CrB-type ScSi (space group Cmcm) / optB88-vdW / density of states within about 0.4 eV of the Fermi energy: 0.552 states/eV per atom
CdZn4Se2Te3 (space group R3m) / Stillinger-Weber (force field) / mean atomic volume: 27 Å³ per atom
MgIr2Sn2, (10-10) film, about 12 Å thick (on the ordered crystal's own axes) / HSE06 / calculated VBM–CBM gap: 0.0 eV
TiSiO4 (space group P21/c), (010) surface, 8.8 Å film / HISS / calculated minimum direct band gap: 4.832 eV
SiO2 (space group Pmma, orthorhombic), point defect F_O (site 2 of 4), 1 out of 24 / r2SCAN (remark: doubtful: the cell's symmetry or starting geometry may have kept it from a lower structure) / largest single-site spin moment (m_max): 0.138 Bohr magnetons
Al3AsSb2 (space group P63mc, hexagonal) / DD-RSH-CAM / calculated maximum bandgap in the neighbourhood of the Fermi energy: 0.996 eV / calculated ε(lowest unoccupied) − ε(highest occupied): 0.996 eV
Ti3Se5 (space group P-1, triclinic) / HSE06 / density of states within about 0.4 eV of the Fermi energy: 0.406 states/eV per atom
Ti8N3O2(110) surface (space group C2/m, monoclinic), d_slab = 15.1 Å / r2SCAN / workfunction: 3.6 eV
Ca2AgO6I (space group R3, rhombohedral) / PBEsol / calculated maximum bandgap in the neighbourhood of the Fermi energy: 1.514 eV / calculated ε(lowest unoccupied) − ε(highest occupied): 1.284 eV
Sr2MnO3F(100) surface (space group P4/nmm, tetragonal), d_slab = 3.8 Å / PBEsol (remark: not the ground state) / E_vac − E_VBM: 3.4 eV
SnSiO4 (space group Cmmm, orthorhombic), point defect Ge_Si, 1 out of 4 / SG4 / substitution energy: 2.6 eV
Pd2AgS3 (space group P-3m1, trigonal) / r2SCAN / lattice constant a: 7.026 Å / lattice parameter c: 5.168 Å
CaCuP2, (100) film, about 10 Å thick (on the ordered crystal's own axes), with Sr for the outermost Ca / PBEsol / workfunction: 3.7 eV
BaPb4Se5 (space group Immm) / PBEsol (remark: doubtful) / hole eff. mass (directional harmonic avg.): 0.224 m0
beta-Nb2C (space group P-31m, trigonal), point defect Na_Nb, 1 out of 18 / r2SCAN+SOC (remark: doubtful: it includes the strain energy of another functional's geometry) / substitution energy: 4.0 eV
CaCu2GeS4(100) surface (space group I-42m, tetragonal), d_slab = 8.7 Å / r2SCAN+rVV10 / E_surf: 0.8 J/m^2